- K2LaTh5O11N in No. 11: HSE calculated energy band gap 3.94 eV
- CaMnSiO5 in No. 15: HSE calculated energy band gap 3.25 eV
- Mn3PtO4(OH)8 in No. 2: HSE calculated energy band gap 2.32 eV
- Mg23OsMo8O48 in No. 1: HSE calculated energy band gap 2.00 eV
- MgBe2(PO4)2 in R3: HSE calculated energy band gap 7.53 eV
- olivine-type NaLuSiO4: HSE calculated energy band gap 6.12 eV
- MoTeF12 in No. 11: G0W0 with spin-orbit coupling calculated energy band gap 8.13 eV
- Cu2Ga2Al4TeS9 in No. 1: HSE calculated energy band gap 2.94 eV
- LiAg5Br6 in P3m1, no spin: r2SCAN+D4 calculated energy band gap 1.73 eV
- Lu2AgCuO4 in No. 187: r²SCAN calculated energy band gap 2.06 eV
- Ba5Ru2O10 in No. 194: HSE calculated energy band gap 2.34 eV
- AlAs in Pbca: HSE calculated energy band gap 2.44 eV; vs measured: AlAs (phase not stated): band gap 2.2 eV (at 0 or 4 K)
- AgF3 in No. 15: QSGW calculated energy band gap 3.88 eV
- Cd2SbBr2 in No. 14: r2SCAN+D4 calculated energy band gap 1.17 eV
- Mg2Mo3O8 in No. 186: r2SCANh calculated energy band gap 2.78 eV
- K8Ag8Mg8HfSn7O32 in No. 1: r2SCAN+rVV10 calculated energy band gap 1.86 eV